Simulation summary

- V₉CoAl₂ [P3̄c1]: DFT (r2SCAN) K_0 181 GPa
- (0001)-oriented KZr₂O₂N surface [P6₃/mmc]: DFT (r2SCAN) vacuum work function 2.76 eV